v2-sregTM predicts that the (010) surface of CuMoO4-III [P-1] (14.5 Å film) (remark: not the ground state) has a net spin moment of 0.2 μB/atom.

PET-OMat-S (machine-learned potential) predicts that ordered CsCuS₀.₅Se₀.₅ [Amm2] (remark: without LO-TO splitting) has a highest phonon wavenumber at q = 0 (without LO–TO splitting) of 389 cm-1.

GGA-PBEsol predicts that the (001) surface of sodium perrhenate [I4₁/a] (d_slab = 5.8 Å) has an electron affinity of 4.3 eV.

optB86b-vdW gives Hg substituting for Ag in CsRb2Ag3Bi2 [R-3m] (1 in 12) (remark: doubtful: the result may owe much to the strain of another method's geometry) a theoretical largest spacing between adjacent energy levels near the Fermi level of 0.531 eV.

r²SCAN gives K2AuIBr4 [C2/m] an atomic volume of 35 Å³/atom.

GGA-PBEsol predicts that a (001) thin film of MgRuO₄ (~8 Å thick ({101} of the parent tetragonal lattice), outermost O replaced by Se) has an avg. NN distance r_NN of 1.921 Å, a thickness t measured between outermost atomic centres of 8.266 Å and a substituent–host nearest-neighbor distance in the film of 2.329 Å.

HSE06+D3(BJ) gives Sb substituting for Se (site 4 of 4) in TaW3S4Se4 [Cm] (1 in 8) (remark: doubtful: it includes the strain energy of another functional's geometry) a substitutional energy of 2.2 eV.

HSE gives a (10-10) film of YNi2Ge (about 10 Å thick (on the ordered crystal's own axes), with Co for the outermost Ni) (remark: doubtful) a work function Φ of 3.1 eV.

GGA-PBEsol predicts that the (100) surface of Hf₂PdSi₂ [C2/m] (d_slab = 8.9 Å) has an E_surf of 2.3 J/m^2.

r²SCAN gives Va_P⁰ (site 3 of 7) in Ga₄Al₄NP₇ [Cm] (supercell size: 32 atoms, reference: pure elements) an E_form of 3.3 eV.

r²SCAN predicts that the (110) surface of Fe₂Pd₈Sb [C2/m] (d_slab = 7.6 Å) has a net spin moment of 0.7 μB/atom.

optB86b-vdW gives MgLa2P2 [P4/mbm] (remark: doubtful: it includes the strain energy of another functional's geometry) a formation energy of -1.2 eV/atom.